DFT results

* S at the fcc Cu Σ13(320)[001] STGB, solute coverage 1.45 atoms/nm²: RPBE (remark: the same calculation in r2SCAN missed its lab check) lowest segregation energy E_seg,min with respect to the most stable solute site in bulk Cu (negative if bound) -0.74 eV